DFT results

Within HSE06 hybrid DFT, Al₂BNP₂ in Cm, No. 8 is found to have a calculated band gap of 1.0 eV.